Calculated properties

* hexagonal Bi2Ge2Te5: vdW-DF3-opt2 theoretical band gap 0.00 eV
* YIrO4 (P2_1/c, No. 14): HSE06 hybrid DFT theoretical band gap 1.19 eV
* BeB2C2 (Pmc21): HSE06 hybrid DFT theoretical band gap 0.95 eV
* CoGaAl (Cmmm, No. 65): r2SCAN meta-GGA energy of formation -0.30 eV/atom